Simulation summary

| formula | symmetry | case | theory | remark | result |
|---|---|---|---|---|---|
| gas-phase protolysis WH2Cp2 + H2O2 → WH(OOH)Cp2 + H2 | - | - | ωB97M-V//ωB97X-D3(BJ) | this method missed its lab check on transition metals' reaction enthalpies | reaction enthalpy at 298 K -17.6 kJ/mol; Gibbs energy of reaction at 100 °C and 1 bar -0.5 kJ/mol; Gibbs energy of reaction at 200 °C and 1 bar 3.7 kJ/mol; Gibbs energy of reaction at 300 °C and 1 bar 7.6 kJ/mol; Gibbs energy of reaction at 400 °C and 1 bar 11.2 kJ/mol |
| an interstitial O2 molecule in amorphous InGaZnO4 of low density (4.75 g/cm³) | - | mean over sites beside voids | DD-PBE0 | a learned potential made the glass; not checked against measurements, and a related check on crystals missed | transition level below conduction band (0/-2) 0.83 eV; transition level below conduction band (0/-1) 1.11 eV; transition level below conduction band (-1/-2) 0.54 eV |
| gas-phase ligand-exchange intermediate (reactants CoCl$_2$ + Al(C$_2$H$_5$)$_3$, products Co(C$_2$H$_5$)Cl + Al(C$_2$H$_5$)$_2$Cl) | - | quartet, with both the old and the new bonds | PBE0-D3(BJ)//ωB97X-D3(BJ) | not checked against measurements | enthalpy at 298 K relative to the separated reactants -144.4 kJ/mol |
| monoclinic (P21/c) HfO2 with La on 12.5% of the cation sites and compensating vacancies on 3.12% of the O sites | - | clamped to the polar phase's (001) plane at +2% biaxial strain, in its own lowest orientation, one quasi-random Hf28La4O62 cell | r²SCAN+rVV10 | not checked against measurements | calculated band gap (counting any defect levels) 4.18 eV |
| amorphous In-Ga-Zn oxide (In:Ga:Zn = 1:4:1) | - | Ga atom (bonded to 4 O; 3.60 Å from the defect) at an O vacancy (charge +2; the missing O was bonded to 3 Ga; nearest metals Ga at 1.7 Å, Ga at 2.3 Å, Ga at 2.3 Å, Ga at 3.4 Å and Ga at 3.6 Å) | r2SCAN | such values missed their lab check; a learned potential made the glass | quadrupole coupling C_Q of ⁷¹Ga 29.4 MHz; field-gradient asymmetry η 0.79 |
| Mg at the symmetric Σ9 (114)[1$\bar{1}$0] tilt GB in Rh (fcc) | - | substituting for Rh, 0.82 solute atoms per nm² | r²SCAN + Landauer transport | this method missed its lab check on pure metals' clean boundaries; may not be converged | specific resistance added to the clean boundary's 0.049 fΩ m²; specific resistance 0.458 fΩ m²; mean electron reflection probability 52.1 %; Landauer conductance per area 1.137 ×10¹⁵ S/m² |
| gaseous HfCl3(StBu) | - | name: (tert-butanethiolato)trichlorohafnium | G0W0@ωB97X-D3(BJ)//ωB97X-D3(BJ) | not checked against measurements | binding energy of occupied level 19 (counted from the highest, with levels of like energy grouped) 26.4 eV |
| amorphous indium zinc oxide with an atomic In:Zn ratio of 1:5 | - | O atom (bonded to 4 Zn at 1.94 to 2.00 Å), defect-free, quenched sample 6 | LAK on r²SCAN geometries | such values missed their lab check; a learned potential made the glass | quadrupole coupling C_Q of ¹⁷O 1.42 MHz |
| TiAl | P4/mmm | L10 structure, in biaxial tension in (100), equal strains in the plane, free along its normal | PBEsol | - | mean in-plane true stress (at 0.8% biaxial strain) 1.22 GPa; mean in-plane true stress (at 2% biaxial strain) 2.74 GPa; mean in-plane true stress (at 4% biaxial strain) 5.18 GPa; mean in-plane true stress (at 6% biaxial strain) 7.26 GPa; mean in-plane true stress (at 8% biaxial strain) 8.64 GPa; mean in-plane true stress (at 9% biaxial strain) 8.95 GPa |
| intermediate for breaking the Al-O bond of AlCl₂(H₂O)-OAl(OH)₂(H₂O) by HF with H₃O⁺ in water, with AlCl₂(H₂O)-OAl(OH)₂(H₂O) as a cluster model of Al₂O₃ | - | 3 further explicit waters, etchant at 1 mol/L, its parts already together, a path on which the metal first binds the new group; at this point: with the bond whole and a new group other than water on the metal | B3LYP-D4/C-PCM | - | Al-O distance (bond to the leaving group) 1.878 Å; Al-F distance (new bond) 1.792 Å; angle between the new bond and the bond to the leaving group 93 degrees |
| amorphous indium zinc oxide with an atomic In:Zn ratio of 2:1 | - | O atom (neighbours Zn at 2.13 Å (which has 4 O), In at 2.16 Å (6 O), In at 2.16 Å (5 O), In at 2.24 Å (6 O); 1.73 Å from the defect) at an O vacancy (charge +2; the missing O was bonded to 3 In and 1 Zn; nearest metals Zn at 2.0 Å, In at 2.4 Å, In at 2.5 Å, In at 2.6 Å and In at 3.3 Å) | HSE06 ΔSCF on r²SCAN geometries | not checked against measurements; a learned potential made the glass; without the cell's charged background, about 0.2 eV higher per unit of positive charge | core-level O 1s binding-energy shift (relative to its element's mean in the defect-free film) 0.52 eV |
| gaseous GeCl2(OH)2 | - | name: dichlorodihydroxygermane | G0W0@ωB97X-D3(BJ)//ωB97X-D3(BJ) | - | binding energy of occupied level 1 (counted from the highest, with levels of like energy grouped) 12.1 eV; binding energy of occupied level 2 (counted from the highest, with levels of like energy grouped) 12.4 eV; binding energy of occupied level 3 (counted from the highest, with levels of like energy grouped) 12.7 eV; binding energy of occupied level 4 (counted from the highest, with levels of like energy grouped) 12.7 eV; binding energy of occupied level 5 (counted from the highest, with levels of like energy grouped) 13.1 eV; binding energy of occupied level 6 (counted from the highest, with levels of like energy grouped) 13.8 eV |
| vacuum-separated ZrO$_2$ ($\bar{1}$11) slab containing 6 cation layers and constructed from the monoclinic structure (space group P21/c) | - | with 2 H2O taken up on each face, doped with 2 La for Zr and 1 O vacancy per 44 Å² cell, dopants in the outermost cation layer | r²SCAN on r²SCAN+rVV10 geometries | the same calculation in r2SCAN+rVV10 missed its lab check; includes a lasting rearrangement of the host | segregation energy from the film's middle (negative if favorable) -1.113 eV per La |
| reaction Al(C2H5)* + H* → Al* + C2H6* on Al/Cu-terminated η2-CuAl(001) (axes b < c < a) | - | - | optB88-vdW//rev-vdW-DF2 | the same calculation in rev-vdW-DF2 missed its lab check; a lower minimum lies just before the saddle | activation barrier from the separately adsorbed reactants 1.38 eV |
| a-Al$_2$O$_3$/a-In$_3$GaZn$_2$O$_8$ stack | - | Al atom (bonded to 4 O at 1.71 to 1.84 Å; 2.7 Å from the defect's centre; 0.2 Å into the amorphous In3GaZn2O8 from the interface) at an O vacancy (charge +2; 1.2 Å into the amorphous Al2O3 from the interface) in a stack | r²SCAN ΔSCF on HSE06 geometries | atoms' shifts narrowly missed their lab check; one small model of the interface; includes a wider rearrangement of the stack; the frozen core made Al's shifts 12% off in test molecules; includes this model's interface dipole | core-level Al 2p binding-energy shift (relative to the mean line inside the amorphous Al2O3 without the defect) -0.12 eV |
| P adatom on Pd(111) | - | 1.7 P atoms/nm², most stable site | rev-vdW-DF2 | - | height of P above the clean surface's top atoms 1.53 Å; distance from P to the nearest Pd 2.22 Å; Bader charge of P 0.38 e |
| hydroxylated anatase TiO$_2$(001) at a terminal OH coverage of 4.7 nm⁻² | - | N atom (bonded to H, N and C) of intact adsorbed benzotriazole, coverage 0.78 per nm² | r²SCAN+rVV10 | the real surface's full reconstruction is left out | bond length N-H 1.01 Å; bond length N-N 1.34 Å; bond length N-C 1.35 Å; height above the adsorbate-free surface's top heavy atom 1.0 Å |
| amorphous-phase In$_2$O$_3$ | - | O atom (bonded to 4 In; 3.18 Å from the defect) at interstitial H (charge +1; as a hydroxyl; nearest metals In at 2.6 Å, In at 2.7 Å, In at 2.7 Å, In at 2.9 Å and In at 2.9 Å) | LAK on r²SCAN geometries | such values missed their lab check; a learned potential made the glass | quadrupole coupling C_Q of ¹⁷O 1.50 MHz |
| H loss from adsorbed AlH(CH$_3$)$_2$ to give Al(CH$_3$)$_2$* and H* on the Al/Ir termination of IrAl(110) after preadsorption of 2.9 PF$_3$/nm² | - | 1.02 nm² cell | harmonic transition-state theory on optB88-vdW//rev-vdW-DF2 | the same calculation in rev-vdW-DF2 missed its lab check on clean surfaces' barriers; no saddle, as the path falls straight to the products | log10 of the reaction probability per collision from the gas (300 °C, if the layer doesn't block it) 0.0 |
| Mn diffusion in the Ru bulk | - | - | PBEsol | the same calculation in r2SCAN missed its lab check | migration barrier of the pair of substitutional Mn and a vacancy on Ru sites 2.14 eV |
| fourth first-order saddle point for rupture of the Si-N bond of the Si(NH$_2$)$_2$(OH)-NHSiH$_3$ cluster (a model of silicon nitride) by HF$_2$⁻ in aqueous solution | - | 1 further explicit water, etchant at 1 mol/L, associative path; at this point: Si-N breaks | B3LYP-D4/C-PCM | - | Si-N distance (bond to the leaving group) 2.373 Å; magnitude of the imaginary frequency 159 cm-1 |
| TaN(100) (cubic, clean, distorted) | - | Si atom (bonded to 4 F, and to N and Ta of the surface) of intact adsorbed SiF4, coverage 0.65 per nm² | RPBE ΔSCF on r²SCAN+rVV10 geometries | its lab check passed, but had no case like this; the thin slab distorts; the surface is metastable, as it has a lower form; partly dissociated, with a bond stretched by over 18%; the slab is probably too thin, so it may be 0.4 eV off | core-level Si 2p3/2 binding energy (from the Fermi level, calibrated to one measured line) 102.50 eV |
| ZrO$_2$ (polar orthorhombic Pca2₁) doped with Ga on 6.25% of the cation sublattice and charge-balanced by vacancies on 1.56% of O sites | - | (001) film at -2% biaxial strain, one quasi-random Zr30Ga2O63 cell, uniform polarization reversal with the polar and spacer layers swapping roles | r2SCAN | the same calculation in r2SCAN+rVV10 missed its lab check; probably an upper bound; real films switch at far lower fields | intrinsic coercive field from the path's steepest slope (forward) 7.1 MV/cm; intrinsic coercive field from the path's steepest slope (backward) 3.9 MV/cm |
| three-step CpNi(allyl)/CH$_3$CH$_2$I/H$_2$ thermal ALD process for Ni on a Ni(111) surface | - | doses: 10 Pa for 2 s then 100 Pa for 10 s then 100 Pa for 10 s, with 5 s purges | a mean-field microkinetic model on r²SCAN+rVV10//rev-vdW-DF2 (worse than guessing on published processes) | this model missed its lab check; the model has no sink for the precursor's carbon, so any that stays limits growth; no growth of Ni; that may be false, as this functional puts deposition too far uphill | net Ni growth per cycle (100 °C) 0.019 atoms/nm² |
| In-Ga-Zn oxide (amorphous, 2:3:1 metal atomic ratio) | - | O atom (bonded to 2 In and 2 Zn; 3.19 Å from the defect) at an O vacancy holding one H (charge +1; as H on metal; the missing O was bonded to 1 In, 2 Ga and 1 Zn; nearest metals Ga at 1.8 Å, Zn at 2.2 Å, In at 2.4 Å, Ga at 3.1 Å and Zn at 3.5 Å) | HSE06 on r²SCAN geometries | such values missed their lab check; a learned potential made the glass; includes a lasting rearrangement of the glass | quadrupole coupling C_Q of ¹⁷O -3.48 MHz |
| cubic W | Pm$\bar{3}$n, #223 | diffusion of interstitial B, at the highest saddle for diffusion in three dimensions, B next to 5 W | r2SCAN | - | shortest B-W distance 1.97 Å; distance of B from the nearest ideal W site 1.44 Å; length of B's hop 1.57 Å |
| MgF$_2$(110) surface | - | ligand transfer F* + SiCl3(CH3) → Cl* + SiFCl2(CH3), which hands Cl to a top Mg atom (originally bonded to 5 F), 1.58 nm² cell | r²SCAN+rVV10 | not checked against measurements; the ligand ends on another atom | reaction energy (from the most strongly bound state found to the separated products) 1.17 eV |
| gas-phase dissociative electron attachment e⁻ + Se(OH)(OtBu) → Se(OH)⁻ + OtBu | - | - | r²SCAN-D4//ωB97X-D3(BJ) | not checked against measurements | thermochemical threshold energy at 0 K 0.70 eV |
| InAl3As4 | P-43m | P on In's site, an ordered alloy | HSE06 | - | distance from the P atom to its nearest neighbour, As (charge +2) 2.38 Å; displacement of the P atom from the lattice site (charge +2) 0.03 Å; distance from the P atom to its nearest neighbour, As (charge +1) 2.45 Å; displacement of the P atom from the lattice site (charge +1) 0.01 Å; distance from the P atom to its nearest neighbour, As (charge 0) 2.52 Å; displacement of the P atom from the lattice site (charge 0) 0.01 Å |
| Si$_2$H$_6$ on the Si-terminated PtSi(011) surface (axes b < a < c) with a precoverage of 5.1 F per nm² | - | 1.58 nm² cell | RPBE//rev-vdW-DF2 | the same calculation in rev-vdW-DF2 missed its lab check on clean surfaces; it may split as it lands | adsorption energy (negative if bound) 0.45 eV; change in adsorption energy from the clean surface (positive if weaker) 0.23 eV |
| single In adatom at a type-A step edge (square microfacet) of Al(111) | - | - | transition-state theory on PBEsol with r²SCAN+rVV10's prefactor | the same calculation in r2SCAN+rVV10 missed its lab check on barriers | rate per path of hopping along the step's foot (25 °C) 8.3e+08 s⁻¹; rate per path of hopping along the step's foot (100 °C) 4e+09 s⁻¹; rate per path of hopping along the step's foot (250 °C) 2.4e+10 s⁻¹; rate per path of hopping along the step's foot (400 °C) 6.4e+10 s⁻¹ |
| a 6-layer stack of WS2 in AbA BcB CaC BcB AbA BcB stacking | - | sites lettered from the bottom, anions in capitals | HSE06-D3(BJ) on r²SCAN+rVV10 geometries | not checked against measurements | electrostatic potential step (vacuum above minus below) -46.9 mV; out-of-plane 2D polarization (positive upward) -0.415 pC/m |